{"compound": "bare Cu(100)", "system": "surface Cu atom (bonded to 8 Cu, and to N of the adsorbate; 0.1 Å above the adsorbate-free surface's top heavy atom; one of 3 alike) beside intact adsorbed N2O, coverage 0.99 per nm²", "method": "r2SCAN+rVV10", "remark": "at best metastable, as a reacted form is lower", "smallest bonded Cu–Cu distance [Å]": 2.48, "Cu-Cu bond length (max) [Å]": 2.71, "Cu–N(ads) bond length [Å]": 1.94}